Calculated properties

At the r2SCAN+U level, Ga2VO4 (space group Imma) shows a mean atomic volume of 10.4 Å^3/atom. According to r²SCAN, LaMgPd (space group P-62m) has an average linear thermal expansivity at T = 300 K of 15.0 ×10⁻⁶ K⁻¹, a mean coefficient of linear thermal expansion from 300 to 1000 K of 15.5 ×10⁻⁶ K⁻¹, an αL (full QHA, 300 K) of 16.2 ×10⁻⁶ K⁻¹, an electronic part of the thermal expansion of 0.2 ×10⁻⁶ K⁻¹, a Grüneisen parameter γ at 300 K of 1.63 and a (∂P/∂T)_V at 300 K of 2.8 MPa/K. At the r2SCAN+rVV10 level, SnGe3Te4 (space group Pmmm) (remark: may be too low, without LO-TO splitting) shows a high-frequency edge of the phonon DOS of 162 cm-1. At the r2SCAN+SOC level, hole-type charge carriers in MgZnGe2O6 (space group C2/c) shows a Seebeck coefficient (1e+18 cm⁻³ doping, 300 K) of 766 uV/K, a Seebeck coefficient (1e+19 cm⁻³ doping, 300 K) of 568 uV/K, a Seebeck coefficient (1e+20 cm⁻³ doping, 300 K) of 371 uV/K and a Seebeck coefficient (1e+21 cm⁻³ doping, 300 K) of 184 uV/K.